A La-for-Ba substitution in Ba2TiS4 (space group P2_1/m) (Wyckoff site 2e at 0.21, 0.25, 0.04, growth conditions giving the lowest defect formation energy) was studied in r2SCAN+rVV10 with HSE06 band edges (remark: further charges may be stable), where its formation energy with Fermi level in mid gap equals 0.02 eV.
A Ti-for-Ta substitution in T-yttrium orthotantalate (in the growth environment that most promotes this defect) was studied in r2SCAN with HSE06 band edges, where its formation energy with Fermi level in mid gap equals -0.32 eV.
Within r2SCAN+rVV10 with HSE06 band edges, a missing Al atom in BaAl2Te4 (space group P4/nbm) (Wyckoff 2d, x = 0.75, y = 0.25, z = 0.5, most favourable chemical potentials for this defect) is found to have a formation energy with Fermi level in mid gap of 2.06 eV.
Sb vacancy in BaNbSbO6 (space group P-31c) (in the growth that favours it most) was studied in r2SCAN with HSE06 band edges, where its formation energy with Fermi level in mid gap equals 6.04 eV.
A Sr-on-Au antisite defect in SrAu2O4 (space group I4_1/a) (Δμ from equilibrium with the host's decomposition products) was studied in r2SCAN with HSE06 band edges (remark: further charges may be stable), where its formation energy with Fermi level in mid gap equals 1.82 eV.
Within r2SCAN with HSE06 band edges, a N-for-O substitution in clinopyroxene CaZnGe2O6 (8f (0.14, 0.03, 0.02), growth conditions giving the lowest defect formation energy) is found to have a formation energy with Fermi level in mid gap of 2.39 eV.
A Ca-for-Cu substitution in CuPN2 (space group I-42d) (Δμ from equilibrium with the host's decomposition products) was studied in r2SCAN with HSE06 band edges, where its formation energy with Fermi level in mid gap equals 3.07 eV.
A Sr-on-Ga antisite defect in Sr3GaN3 (space group P6_3/m) (in the growth environment that most promotes this defect) was studied in r2SCAN with HSE06 band edges, where its formation energy with Fermi level in mid gap equals 3.14 eV.